DFT results

Calculations on TiNb3Si2 (Fmm2) with DFT (PBEsol) yield a volume of 15.7 Å³/atom.
Calculations on MnFeSi2 (P21) with hybrid DFT (HSE06) yield a net moment of 0.98 μB/atom.